Calculated properties

Crystal, Space group, Theory, Result
orthorhombic KCd₂Cl₅, No. 63, HSE06 hybrid DFT, computed direct band gap 4.30 eV; computed energy gap including spin-orbit interaction 4.17 eV
tetragonal Ti₂MnNiIr₂Ga₂, No. 115, r2SCAN meta-GGA, computed energy gap including spin-orbit interaction 0.00 eV
tetragonal Rb₂PaF₆, No. 136, r2SCAN meta-GGA, energy above the convex hull 51 meV atom⁻¹; cohesive energy 5.12 eV atom⁻¹; ρ 3.98 g/cm^3; heat of formation with spin-orbit effects included -3.654 eV atom⁻¹
Ba2Pd4InSb3, P-4m2, r2SCAN meta-GGA, electronic density of states N(E_F) with SO coupling 0.57 per eV per atom
trigonal CsNaSeCl₆, No. 149, r2SCAN+rVV10, first-neighbor distance r(Se–Cl) 2.42 angstrom; first-neighbor distance r(Na–Cl) 2.75 angstrom; first-neighbor distance r(Cs–Cl) 3.42 angstrom
monoclinic Co₂PtSe₆, No. 12, r2SCAN+rVV10, interband imaginary permittivity ε″ at 0.5 eV 30; interband imaginary permittivity ε″ at 0.75 eV 18; interband imaginary permittivity ε″ at 1 eV 17; interband imaginary permittivity ε″ at 1.25 eV 15; interband imaginary permittivity ε″ at 1.5 eV 14; interband imaginary permittivity ε″ at 2 eV 16
rhombohedral YBiNi₂O₆, No. 146, r2SCAN+U, Y 4d orbital occupancy per atom 1.1; Y 4d-band center vs. VBM (occupied states) -3.21 eV; Bi 6s orbital occupancy per atom 1.0; Bi 6s-band center vs. VBM (occupied states) -9.15 eV; Bi 6p orbital occupancy per atom 1.1; Bi 6p-band center vs. VBM (occupied states) -4.45 eV
hexagonal Pb(SeH)I, No. 186, r2SCAN shifted to the HSE06 gap + SOC, zero-frequency electronic refractive index 2.53; high-frequency dielectric constant 6.41; refractive index at 589 nm 2.87; optical anisotropy Δn in the long-wavelength limit 0.217; Δn at 589 nm 0.377; photon energy at which the direct absorption coefficient reaches 1 μm⁻¹ 2.54 eV
LaNiGeN, P4/nmm, r2SCAN meta-GGA, first-neighbor distance r(Ge–N) 1.92 angstrom; first-neighbor distance r(Ni–Ge) 2.33 angstrom; first-neighbor distance r(La–N) 2.43 angstrom
triclinic NaTbSi₂O₆, No. 2, r2SCAN meta-GGA, mean net atomic charge of Na from Bader analysis 0.89 e; mean net atomic charge of Tb from Bader analysis 2.29 e; mean net atomic charge of Si from Bader analysis 3.33 e; mean net atomic charge of O from Bader analysis -1.64 e
NbVCTe2, P3m1, r2SCAN+rVV10, mean interband ε″ (800–2500 nm) 26
monoclinic AgHg₂TcF₆, No. 10, r2SCAN meta-GGA, V/N 18 Å3/atom
monoclinic NiRh₂Ir₃, No. 15, r2SCAN meta-GGA, "plasma frequency 5.32 eV; root-mean-square Fermi velocity 3.53 ×10⁵ m/s; bulk resistivity × electron mean free path 6.98 ×10⁻¹⁶ Ω m²; ħω_p,min 4.70 eV; largest principal plasma frequency 5.74 eV; ρλ along the most favorable axis 6.22 ×10⁻¹⁶ Ω m²"
rhombohedral Hf₃Zn₇Al₂, No. 166, r2SCAN meta-GGA, C11 217 GPa; C12 63.2 GPa; C13 75.8 GPa; C33 201 GPa; C44 77.4 GPa; C14 -3.2 GPa
BaRuRhGe2, I-4m2, r2SCAN meta-GGA, bulk modulus K 70 GPa
LuCo(CO3)2, R-3, r2SCAN+U shifted to the HSE06 gap, "computed E_onset − E_g 0.49 eV; photon energy at which the direct absorption coefficient reaches 10 μm⁻¹ 4.03 eV; linear absorption coefficient (direct transitions, 589 nm) 0.00 per μm; theoretical maximum power conversion efficiency of a 0.5 μm thick solar cell from direct absorption 8.7 %"
rhombohedral LaNiAl₄Ge₂, No. 166, r2SCAN meta-GGA, wavelength at the reflectance minimum 410 nm; dip reflectance 42 %
monoclinic C₄H₄Br₂CuN₈O₆, No. 14, r2SCAN+rVV10, N_V (300 K) 3.5e+20 per cm³; spacing between the uppermost valence band and the next one of like spin 0.00 eV; energy distance to the opposite-spin VBM 0.30 eV
cubic Ag₃Zn₄F₁₂, No. 204, r2SCAN meta-GGA, shear modulus G 29.7 GPa; tensile modulus 81.0 GPa; Poisson's ratio σ 0.37; ρ 5.52 g/cm^3; bulk modulus −V(∂P/∂V) 101 GPa; A^U 0.00
orthorhombic Sc₂Pd₈Si, No. 71, r2SCAN meta-GGA, resistivity–mean free path product along the worst axis 27.2 ×10⁻¹⁶ Ω m²
orthorhombic CaAg₃In₂, No. 63, r2SCAN meta-GGA, bare intraband plasma frequency ħω_p 4.93 eV; minimum unscreened plasma energy over polarizations 4.40 eV; energy of the lowest-lying plasmon 9.74 eV; −Re(ε)/Im(ε) at a wavelength of 633 nm 0.83; solar-weighted absorptance of an optically thick sample 26 %; daylight transmittance of a 10 nm film 26 %
hexagonal Hf₃Rh₂Zn₃, No. 189, r2SCAN meta-GGA, hyperbolic bandwidth 0.00 eV; mean interband ε″ (800–2500 nm) 57
triclinic La₅MgRe₃O₁₆, No. 2, r2SCAN meta-GGA, mean Bader atomic volume of lanthanum 17.7 Å3; mean Bader atomic volume of magnesium 4.5 Å3; mean Bader atomic volume of rhenium 9.8 Å3; mean Bader atomic volume of oxygen 12.5 Å3
MoHC2O3Cl6, P-1, r2SCAN+U+rVV10, site-projected magnetic moment of Mo 0.40 μ_B
Li3YBr4Cl2, C2, r2SCAN+rVV10 shifted to the HSE06 gap, n at 589 nm along the indicatrix axis 44° from the crystallographic c axis 1.83; refractive index at 589 nm for light polarized along b 1.84; refractive index at 589 nm in a direction 23° from the a axis 1.86
Cu6AuGe, P-6m2, r2SCAN meta-GGA, partial DOS of Cu 3d states at E_F per eV and Cu atom 0.11; partial DOS of Au 5d states at E_F per eV and Au atom 0.083; partial DOS of Ge 4s states at E_F per eV and Ge atom 0.083; partial DOS of Ge 4p states at E_F per eV and Ge atom 0.48
tetragonal Sc₂CoNi, No. 123, r2SCAN meta-GGA, real permittivity ε′ at 633 nm 2.5; imaginary part of the dielectric function at 633 nm 12
rhombohedral Th₃NpN₆, No. 148, r2SCAN meta-GGA, computed direct band gap 1.87 eV; computed energy gap including spin-orbit interaction 1.57 eV
tetragonal MnZn₄Po₅, No. 82, r2SCAN+rVV10, first-neighbor distance r(Zn–Po) 2.72 angstrom; first-neighbor distance r(Mn–Po) 2.80 angstrom
K3Cu(CN)4, R3c, r2SCAN meta-GGA, magnitude of the Cu quadrupole coupling constant 2.55 MHz; highest nuclear quadrupole resonance frequency of copper 1.28 MHz
K2NaCdCl5, Cmc21, r2SCAN+rVV10 shifted to the HSE06 gap, "photon energy at which the direct absorption coefficient reaches 1 μm⁻¹ 5.28 eV; computed E_onset − E_g 0.19 eV; photon energy at which the direct absorption coefficient reaches 10 μm⁻¹ 5.94 eV; linear absorption coefficient (direct transitions, 589 nm) 0.00 per μm; theoretical maximum power conversion efficiency of a 0.5 μm thick solar cell from direct absorption 0.0 %"
triclinic BaCaLaBiO₆, No. 2, HSE06 hybrid DFT, computed bandgap energy 3.4 eV